{"compound": "NiSb2(010)/TeO3(01-12) Schottky contact, fit 2", "method": "r²SCAN+rVV10 with HSE06 band edges", "remark": "this method failed a lab check: a barrier's change between two metals on one substrate", "Schottky barrier height for electrons [eV]": 0.0126, "Schottky barrier height for holes [eV]": 3.13}
{"compound": "TeZr3", "space_group": "Amm2, orthorhombic", "method": "DFT (PBEsol)", "V/N [Å3/atom]": 23.3}
{"compound": "4H-SiC with a Si0.6Al0.4O1.1N0.47 overlayer", "method": "r2SCAN meta-GGA", "remark": "a learned potential made the glass", "volumetric mass density of the gate dielectric [g/cm^3]": 2.56, "insulator's high-frequency relative permittivity ε_∞": 2.73}
{"compound": "Gd2Ti2O7(100) with a MgS(100) overlayer", "method": "r²SCAN+rVV10", "work of separation [J/m^2]": 0.947, "shortest interfacial contact distance [angstrom]": 2.01, "interfacial dipole shift [eV]": 0.134}